{"formula": "CsRbW4N12 (cesium rubidium tungsten nitride)", "sg": "F-43m", "xc": "DFT (LDA)", "remark": "doubtful: the average over energy may be far from the value at the Fermi level itself, and can even change the other way", "near-Fermi-level density of states (DOS, window half-width ≈ 0.4 eV) [states/eV per atom]": 0.992}
{"formula": "B3P2As", "sg": "I-4m2", "case": "+0.5% uniaxial strain along [100]", "xc": "DFT-r2SCAN", "remark": "without LO-TO splitting", "highest optical phonon frequency at Γ [1/cm]": 790}
{"formula": "Pd6Ge2Si", "sg": "P-6", "case": "-2.4% biaxial strain in the (0001) plane", "xc": "DFT-r2SCAN", "a [Å]": 6.447, "lattice constant c [Å]": 3.677, "density [g/cc]": 10.19, "mean nearest-neighbour distance [Å]": 2.471, "minimum distance from Si to its nearest neighbors [Å]": 2.409, "first-shell Si bond distance (max.) [Å]": 2.583}
{"formula": "HfO2 (hafnium oxide)", "sg": "P6_222", "experiment": "HfO2 (phase not stated): band gap 5.6 eV", "xc": "HSE06@PBE", "theoretical E_gap [eV]": 6.03}
{"formula": "NiRu intermetallic", "sg": "R-3m", "case": "+1.2% biaxial strain in the (0001) plane", "xc": "DFT-r2SCAN", "theoretical E_gap [eV]": 0.00}
{"formula": "CaI2 (calcium iodide)", "sg": "Pnnm", "xc": "DFT-PBEsol", "theoretical minimum direct energy gap [eV]": 3.339}
{"formula": "WMoTe4 (tungsten molybdenum telluride)", "case": "two-dimensional (2D) nanosheet", "xc": "DFT-PBEsol", "mean nearest-neighbour distance [Å]": 2.708, "thickness between the outermost atoms [Å]": 3.618, "a [Å]": 3.495, "lattice parameter b [Å]": 6.052, "average Te-site bond length (3 nearest neighbors) [Å]": 2.709}
{"formula": "GeSb2SeTe3", "case": "two-dimensional (2D) nanosheet, +1.5% biaxial strain in its plane", "xc": "HSE06@PBE", "theoretical minimum direct energy gap [eV]": 0.733}
{"formula": "W3MoSSe7", "sg": "P3m1", "case": "+2% biaxial strain in the (0001) plane", "xc": "DFT (LDA)", "average electron effective mass [m0]": 0.44}
{"formula": "Ga3AlP2Sb2", "sg": "Pmm2", "case": "on the lattice of Ga3AlAs2Sb2", "xc": "DFT-PBE", "mean nearest-neighbour distance [Å]": 2.549, "average P-site bond length (4 nearest neighbors) [Å]": 2.507}
{"formula": "GeO", "sg": "Cmc2_1", "case": "at 2 GPa", "xc": "DFT-HSE06", "theoretical minimum direct energy gap [eV]": 2.978}
{"formula": "NaBiF6 (sodium bismuth fluoride)", "sg": "Fm-3m", "xc": "GLLB-SC", "remark": "doubtful: the pseudopotential, basis or grid may have caused an error", "average electron effective mass [m0]": 5.26}
{"formula": "CaMgF4 (calcium magnesium fluoride)", "sg": "Cmcm", "xc": "PET-MAD-S 1.6+D3(BJ) (machine-learned potential)", "mean atomic volume [A^3/atom]": 12.7}
{"formula": "TaPI", "sg": "P-6m2", "case": "+4.5% shear strain between [11-20] and [1-100]", "xc": "r²SCAN+D3(BJ)", "mean nearest-neighbour distance [Å]": 2.607, "minimum distance from Ta to its nearest neighbors [Å]": 2.415, "first-shell Ta bond distance (max.) [Å]": 2.832}
{"formula": "Ag3NbSe4 (silver niobium selenide)", "sg": "P-43m", "xc": "DFT-PBEsol", "a [Å]": 6.082, "density [g/cc]": 5.406, "mean nearest-neighbour distance [Å]": 2.518}
{"formula": "CuPt-ordered InGaSb2", "case": "+1% uniaxial strain along [11-20]", "xc": "PET-OMat-S (machine-learned potential)", "frequency of the lowest Γ-point optical mode (negative values denote imaginary frequencies) [1/cm]": 30.24}